Computed values

Ca2YSbO6 (R-3) by r²SCAN → static dielectric constant 17
Ba₂TeF₂ (I4/mmm) by r2SCAN and r2SCAN+rVV10 → static dielectric constant 11